Calculated properties

aqueous-phase [B(H3SiO4)(OH)2], trigonal planar, singlet, ligand bound by 1 O, protonated at O ×3; ligand, in any protonation state: silicate / ωB97M-V/SMD//B3LYP-D4 with no outer waters / B–ligand Wiberg bond order (O donor) 0.94 / smallest WBI between B and coordinated OH⁻ 1.00 / highest WBI among the B–OH bonds 1.01